Zn2PdRu in Fm-3m, no. 225 was studied in MACE-MPA-0 (machine-learned potential), where its longitudinal speed of sound in a polycrystal equals 4.798 km/s, its transverse speed of sound in a polycrystal equals 2.525 km/s and its elastic Debye temperature equals 347.7 K.